Calculated properties

crystal; space group; system; functional; remark; segregation energy (on the site nearest the fault plane, negative if bound) [eV]; segregation energy (on the lowest site near the fault, negative if bound) [eV]
Ti; P63/mmc, hexagonal; Sb_Ti at the unstable stacking fault along the 1/3[-12-10] slip path on (10-10); r²SCAN; "not checked against measurements; this method probably overstates the magnetism"; -0.003; -0.394